Computed values

1. gaseous Mo(OEt), name: ethoxomolybdenum: ωB97X-D3(BJ) Mo–O distance 1.916 Å
2. gas-phase reaction MoH2Cp2 + HOSiH2OSiH2OH → MoH(OSiH2OSiH2OH)Cp2 + H2, second reactant: a molecular model of a pair of neighbouring silanols; surface modeled: silica: ωB97X-D3(BJ) interatomic distance R(Mo-O) of the newly created bond in the first product 2.07 Å, Mayer bond index for the Mo-O bond formed in the first product 0.56, interatomic distance R(H-O) of the newly created bond in the first product 0.98 Å, Mayer bond index for the H-O bond formed in the first product 0.90, Hirshfeld atomic charge of molybdenum in product 1 0.51 e, length of the hydrogen–hydrogen bond formed in the second reaction product 0.76 Å
3. second saddle point along the reaction path for Mo–O bond rupture by HBr in water-solvated MoO₂(OH)-OMoO₂OH (cluster model for MoO₃), 3 further explicit waters, etchant at 1 mol/L, its parts already together, a path on which the metal first binds the new group; at this point: Mo-O breaks: B3LYP-D4/C-PCM (remark: the vibrations don't confirm a saddle) molybdenum–oxygen separation along the bond to the leaving group 2.755 Å, imaginary frequency magnitude 19 cm⁻¹
4. transition state 1 of the MoO₂(OH)-OMoO₂OH + HF₂⁻ reaction in water (Mo–O scission, cluster model of MoO₃), 3 further explicit waters, etchant at 1 mol/L, a path on which the metal first binds the new group; at this point: Mo-F forms and H transfer: B3LYP-D4/C-PCM molybdenum–oxygen separation along the bond to the leaving group 1.889 Å, imaginary frequency magnitude 275 cm⁻¹, internuclear distance of the nascent Mo–F bond 2.452 Å, ∠(incoming group···central atom–leaving group) 74 deg